Calculated properties

Calculations on Zr on La's site next to interstitial O in hexagonal La2O3 (P-3m1) (in its lowest form at each charge) with r2SCAN (remark: not checked against measurements) yield a relaxation volume at charge -1, Fermi level at the top of the valence band of 7.5 Å3, an Ω<sub>rel</sub> for q = -1 with E<sub>F</sub> at the conduction-band minimum of 7.2 Å3, a slope of defect formation energy vs. (001) biaxial tensile strain, charge state -1, Fermi level at VBM of 55 meV/% and a formation energy strain slope, uniaxial tension ∥ [100], q = -1, E<sub>F</sub> − E<sub>VBM</sub> = 0 of 11 meV/%.